Calculated properties

AlBS3 (Cmc2_1) was studied in r2SCAN+rVV10, where its average atomic basin volume of aluminum from Bader analysis equals 4.3 Å3, its average atomic basin volume of boron from Bader analysis equals 4.3 Å3 and its average atomic basin volume of sulfur from Bader analysis equals 24.9 Å3.
Within r2SCAN+rVV10, KTl3In2I6 (C2/m) is found to have a barycentre of the filled part of the In 5s band referenced to the valence band edge E_v of -2.89 eV, a number of 5p electrons per indium atom in filled states of 1.0, a number of 5p electrons per iodine atom in filled states of 5.3 and a barycentre of the filled part of the I 5p band referenced to the valence band edge E_v of -2.16 eV.